First-principles data

## TiP-type ZrAs (P63/mmc), (11-20) surface, 9.5 Å film
LDA results
DOS near E$_F$ (about ±0.2 eV): 0.575 states/eV per atom

## AuAg (R$\bar{3}$m, no. 166), (11$\bar{2}$0) surface, 8.8 Å slab
revPBE results
remark: doubtful
DOS near E$_F$ (about ±0.2 eV): 0.247 states/eV per atom

## TaW2 (Fmmm)
PW91 results
DOS near E$_F$ (about ±0.2 eV): 0.450 states/eV per atom
average Fermi velocity: 7.590 10⁵ m/s

## OsRuB$_4$ (Pmm2, no. 25), (110) surface, 7.3 Å slab
r2SCAN results
DOS near E$_F$ (about ±0.2 eV): 0.278 states/eV per atom